DFT results

According to HISS, a Tc dopant on a Hf site in monoclinic HfO<sub>2</sub> (P2<sub>1</sub>/c) (net spin 2 μB at charge +1 and 3 μB at charge 0) (remark: such barriers missed their lab check, and real ones can be far lower) has a Marcus capture barrier (electron capture at charge +1) of 1.31 eV.
According to HSE06, Si-site Re (Re_Si) in α-quartz silica (P3_221) (net spin 1 μB at charge 0 and 2 μB at charge -1, in a metastable form at charge -1) (remark: such barriers missed their lab check, and real ones can be far lower) has a Marcus capture barrier (electron capture at charge 0) of 0.05 eV.